First-principles data

Formula, System, Functional, Remark, Result
bare β-Ga2O3(010), "reaction Ga* + TiF4(g) → [1 Ti in Ga's place, with 1 F adsorbed]* + GaF3(g) at a top Ga atom (originally bonded to 3 O), 1.37 nm² cell", rev-vdW-DF2//r2SCAN+rVV10, "not checked against measurements; the surface is metastable, as it has a lower form", reaction energy of the conversion 0.17 eV
vacant O site near the interface of amorphous Al2O3 on bixbyite-phase In2O3(001), "0.0 Å into the bixbyite In2O3 from interface 1, total charge +1, reaction: H in the O vacancy → the vacancy + H on a nearby anion", r2SCAN + transition-state theory with a kT/h prefactor, one path at one site in one model; the products have a lower arrangement; not checked against measurements, decadic logarithm of the ZPVE-corrected rate constant of the reverse reaction in s⁻¹ at 125 °C 1.9; decadic logarithm of the ZPVE-corrected rate constant of the reverse reaction in s⁻¹ at 400 °C 6.6
CH3CH2CH2CH3 adsorbed on the Al-terminated Al3Ti(110) surface, -, rev-vdW-DF2, this method missed its lab check on binding energies, harmonic Gibbs free energy of adsorption at 10 Pa and 200 °C 0.76 eV; harmonic Gibbs free energy of adsorption at 10 Pa and 300 °C 0.99 eV; harmonic Gibbs free energy of adsorption at 10 Pa and 400 °C 1.20 eV
cubic indium oxide, "pair made of magnesium replacing indium and an oxygen vacancy, charge +2, spin 1/2, on the In site with 6 O at a mean 2.19 Å, about C1 symmetry, nucleus: In with 5 O at 2.10 to 2.21 Å, 2.61 Å from the atom with the most spin", HSE06, -, e²Qq/h of ¹¹⁵In -135 MHz; electric field gradient asymmetry parameter 0.40; net unpaired spin inside the atomic Voronoi polyhedron -0.003 electrons; l = 0 projected spin population in the atom's PAW sphere -0.006 electrons; site-projected net spin of p character (PAW sphere) -0.005 electrons; integrated d spin density inside the atomic PAW sphere 0.005 electrons
Al_Ti defect in an MIM stack of orthorhombic Hf0.5Zr0.5O2 between TiN(111) electrodes with an excess of 5.6 O/nm², "in the interfacial atomic layer of the electrode at interface 1, 3 N and 3 O nearest neighbours, areal density 6.3×10¹³ cm⁻²", LAK, one site in one model; not checked against measurements, "formation energy at the electrode's Fermi level, against fcc Al and hcp Ti 1.24 eV"
the reaction 5/2 RuSi(s) + [RuF5]2(g) → 9/2 Ru(s) + 5/2 SiF4(g), -, RPBE//rev-vdW-DF2, "this method missed its lab check, putting depositions too far uphill", electronic energy of reaction -15.63 eV; reaction free energy at 200 °C with each gas at 1 bar -16.57 eV; reaction free energy at 300 °C with each gas at 1 bar -16.76 eV; reaction free energy at 400 °C with each gas at 1 bar -16.94 eV
bare W(110), "reaction [C2H5O]* + MoCl5 → Cl* + [C2H5O]MoCl4 at a full inhibitor layer of ethanol (bound by EtOH → C2H5O* + ½ H2; 6.7 per nm²), 1.48 nm² cell", rev-vdW-DF2//r2SCAN+rVV10, not checked against measurements; other bonds change too; the separated products may be too high, reaction energy from the separated reactants to the separated products -0.53 eV
decomposition of surface-bound SiFN(CH3)2 to SiN(CH3)2* and F* on Ru/Si-terminated CsCl-type RuSi (110), -, rev-vdW-DF2, this method missed its lab check, forward activation barrier from the adsorbed reactant 0.88 eV